Computed values

Compound & Symmetry & Case & Functional & Remark & Result \\
\hline
SiHF3 & P63 & at 8 GPa & rVV10 & doubtful: two programs disagree under rVV10 & conduction-band effective mass 2.23 m_0 \\
Mo$_{4}$S$_{3}$ & R$\bar{3}$m & - & r²SCAN+rVV10 & - & volume per atom 15.9 Å³ per atom \\
C$_{2}$H$_{6}$Br$_{5}$SeTa & Cmc2$_{1}$ & - & rVV10 & - & volume per atom 19.6 Å³ per atom \\
Pd$_{2}$Sn & P6$_{3}$/mmc & - & DFT-HSE06 & doubtful: it includes the strain energy of another functional's geometry & E$_{f}$ -0.71 eV atom⁻¹ \\